First-principles data

Ga3Al2P3Sb2 (space group Cm) | r2SCAN | lattice constant a 6.992 Å | lattice constant b 20.34 Å | lattice constant c 4.055 Å
B2PSb (space group R3m, No. 160), point defect Si_P (site 2 of 2), 1 in 18 | r²SCAN+SOC | calculated widest gap near the Fermi level 0.445 eV | calculated gap between filled and empty levels 0.000 eV
La5Ir2Zn5, (100) film, about 12 Å thick (on the ordered crystal's own axes) | PBEsol | lattice constant a 4.392 Å | lattice constant b 11.31 Å | mean distance to the nearest neighbour 2.679 Å | height between the outermost atoms 10.54 Å
TaPd2, thin (001)-oriented layer, about 12 Å thick, with Ni for the outermost Pd | r2SCAN | work function 5.2 eV
Ag3Cu3Sn2 (space group P4mm, No. 99), point defect Cd_Sn (next to 4 Ag and 8 Cu), 1 in 8 | r2SCAN | substitution energy -0.2 eV
Co3CuAu5In6 (space group Cm), close pair | HSE06 (remark: doubtful) | net spin moment of the cell 11.95 μB
ZrTa2MoS8 (space group Pmm2, No. 25), neutral point defect v_S (next to 2 Mo and 1 Ta), 24-atom cell | r2SCAN | density of states within about 0.4 eV of the Fermi level 0.313 states/eV per atom | spin polarisation near the Fermi level 9.38 % | net spin moment of the cell 2.192 μB | largest spin moment on one atom 0.382 μB
Hf2MoSi2(100) surface (space group P4/mbm, No. 127), 9.9 Å film | r2SCAN | work function 4.1 eV